Simulation summary

Within PBEsol, ZnGeN2 (11-20) (space group R3m, rhombohedral) (9.6 Å film) is found to have an average nearest-neighbor distance of 1.847 Å, a film thickness measured between the outermost atomic centers of 8.574 Å and a minimum nearest-neighbour distance of 1.743 Å.
Within PBE, TiO2 (001) (space group Pnma, orthorhombic) (18.1 Å film) is found to have an average nearest-neighbor distance of 1.852 Å, a film thickness measured between the outermost atomic centers of 16.82 Å and a minimum nearest-neighbour distance of 1.793 Å.
A (10-10)-oriented slab of CrSb (about 10 Å thick, with P for the outermost Sb) was studied in PBE, where its average nearest-neighbor distance equals 2.616 Å, its distance between the outermost atomic planes equals 8.136 Å and its distance from a substituent to the closest unsubstituted atom of the slab equals 2.491 Å.
SnCuAg (100) (space group I4/mmm, tetragonal) (6.2 Å film) was studied in PBEsol (remark: doubtful: the cells may differ in a second way, such as a distortion that only some of them made, so their differences needn't come from the stated change), where its average nearest-neighbor distance equals 2.636 Å, its film thickness measured between the outermost atomic centers equals 4.136 Å and its minimum nearest-neighbour distance equals 2.604 Å.
Within PBE, ZnHg2S2Se (11-20) (space group P3m1, trigonal) (4.2 Å film) is found to have an average nearest-neighbor distance of 2.420 Å, a film thickness measured between the outermost atomic centers of 2.781 Å and a minimum nearest-neighbour distance of 2.270 Å.
Within PBEsol, the (100) surface of Zr3RhCu2 (space group Cmmm) (6.8 Å film) is found to have an average nearest-neighbor distance of 2.698 Å, a film thickness measured between the outermost atomic centers of 4.670 Å and a minimum nearest-neighbour distance of 2.647 Å.
Within PBE, ScB2N3 (100) (space group C2/m, monoclinic) (10.9 Å film) is found to have an average nearest-neighbor distance of 1.584 Å, a film thickness measured between the outermost atomic centers of 8.972 Å and a minimum nearest-neighbour distance of 1.434 Å.
MnB2 (11-20) (space group P6/mmm, hexagonal) (6.0 Å film) was studied in PBE (remark: not the ground state), where its average nearest-neighbor distance equals 1.867 Å, its film thickness measured between the outermost atomic centers equals 4.544 Å and its minimum nearest-neighbour distance equals 1.650 Å.
A sheet of 6R-TaSe2 (space group R3m) (3 layers) was studied in PBE+D3(BJ), where its average nearest-neighbor distance equals 2.595 Å, its distance between the outermost atomic planes equals 15.65 Å and its average interlayer distance d equals 6.149 Å.
SnPbSSe (11-20) (space group P3m1, trigonal) (8.2 Å film) was studied in PBEsol, where its average nearest-neighbor distance equals 2.716 Å, its film thickness measured between the outermost atomic centers equals 6.089 Å and its minimum nearest-neighbour distance equals 2.703 Å.
Within PBE, tetragonal ZrO2 (100) (5.4 Å film) is found to have an average nearest-neighbor distance of 2.057 Å, a film thickness measured between the outermost atomic centers of 3.991 Å and a minimum nearest-neighbour distance of 2.017 Å.
ordered ZnS0.5Se0.5 (11-20) (space group P3m1, trigonal) (3.9 Å film) was studied in PBE, where its average nearest-neighbor distance equals 2.304 Å, its film thickness measured between the outermost atomic centers equals 2.497 Å and its minimum nearest-neighbour distance equals 2.268 Å.
Within PBEsol, the (010) surface of IrNiGeSi (space group Pmc21) (5.9 Å film) is found to have an average nearest-neighbor distance of 2.304 Å, a film thickness measured between the outermost atomic centers of 4.759 Å and a minimum nearest-neighbour distance of 2.271 Å.
Within LDA, antifluorite K2Se (111) (space group Fm-3m, cubic) (8.6 Å film) is found to have an average nearest-neighbor distance of 3.215 Å, a film thickness measured between the outermost atomic centers of 6.435 Å and a minimum nearest-neighbour distance of 3.205 Å.
A sheet of Cu2STe (space group P4mm) (1 layer) was studied in PBE+D3(BJ), where its average nearest-neighbor distance equals 2.374 Å, its distance between the outermost atomic planes equals 3.391 Å and its unit-cell parameter a equals 3.583 Å.
Within r²SCAN, ordered MgSe0.4Te0.6 (100) (space group C2/m, monoclinic) (18.3 Å film) is found to have an average nearest-neighbor distance of 2.738 Å, a film thickness measured between the outermost atomic centers of 17.73 Å and a minimum nearest-neighbour distance of 2.534 Å.
The (100) surface of Sn2GeSiO8 (space group Cmm2) (9.6 Å film) was studied in PBEsol, where its average nearest-neighbor distance equals 1.854 Å, its film thickness measured between the outermost atomic centers equals 8.864 Å and its minimum nearest-neighbour distance equals 1.688 Å.
ZnSiCS (11-20) (space group R3m, rhombohedral) (6.6 Å film) was studied in PBEsol, where its average nearest-neighbor distance equals 1.951 Å, its film thickness measured between the outermost atomic centers equals 6.008 Å and its minimum nearest-neighbour distance equals 1.766 Å.
Within PBEsol, Pd3Ti2 (001) (space group Cmcm, orthorhombic) (6.8 Å film) is found to have an average nearest-neighbor distance of 2.569 Å, a film thickness measured between the outermost atomic centers of 4.530 Å and a minimum nearest-neighbour distance of 2.548 Å.
Within PBE+D3(BJ), a 2D slab of BiSbSe2Te (space group R3m, rhombohedral) (1 layer) is found to have an average nearest-neighbor distance of 2.896 Å, a distance between the outermost atomic planes of 7.251 Å and a unit-cell parameter a of 4.135 Å.
Within PBEsol, the (001) surface of AgFeAs (space group P4/nmm) (18.0 Å film) (remark: doubtful) is found to have an average nearest-neighbor distance of 2.435 Å, a film thickness measured between the outermost atomic centers of 15.88 Å and a minimum nearest-neighbour distance of 2.325 Å.
HgNa2O2 (110) (space group I4/mmm, tetragonal) (9.8 Å film) was studied in PBE, where its average nearest-neighbor distance equals 2.145 Å, its film thickness measured between the outermost atomic centers equals 7.548 Å and its minimum nearest-neighbour distance equals 2.008 Å.
B2AlN3 (100) (space group I-4m2, tetragonal) (5.4 Å film) was studied in PBE, where its average nearest-neighbor distance equals 1.505 Å, its film thickness measured between the outermost atomic centers equals 6.705 Å and its minimum nearest-neighbour distance equals 1.418 Å.
Within PBEsol, hcp Ti (10-10) (15.1 Å film) is found to have an average nearest-neighbor distance of 2.815 Å, a film thickness measured between the outermost atomic centers of 13.26 Å and a minimum nearest-neighbour distance of 2.794 Å.